InScAg2Se4 in I-4, No. 82
functional: r2SCAN+rVV10
mean on-site force constant Φii of Ag: 48 N/m
mean on-site force constant Φii of Sc: 156 N/m
mean on-site force constant Φii of In: 137 N/m
mean on-site force constant Φii of Se: 116 N/m

IrGaCa2O6 in P2_1/c, No. 14
functional: r2SCAN
remark: may be too low, without LO-TO splitting
upper limit of the phonon spectrum: 755 cm⁻¹

ZrAg2Cs2Te4 in C222, No. 21
functional: r2SCAN+rVV10 and r2SCAN
remark: signs depend on the cell's orientation
piezo coefficient d14: 1.5 pC/N
piezo coefficient d25: 6.4 pC/N
piezo coefficient d36: 1.7 pC/N

AgV2O6 in P-1, at 600 K
functional: r2SCAN
median speed of heat-carrying phonons along the highest-κ direction: 2.4 km/s
κ-weighted median phonon lifetime for transport along the most conductive direction: 1.0 ps